DFT results

[HSE06 on r2SCAN geometries] low-density amorphous InGaZnO4 (5.53 g/cm³), O atom (bonded to 2 In, 1 Ga and 1 Zn; 3.90 Å from the defect) at an O vacancy (charge +2; the missing O was bonded to 2 Ga and 1 Zn; nearest metals Ga at 1.8 Å, Zn at 2.0 Å, Ga at 2.1 Å, Ga at 3.3 Å and Ga at 3.7 Å) (remark: such values missed their lab check; a learned potential made the glass): C_Q (e²qQ/h) of ¹⁷O = 2.14 MHz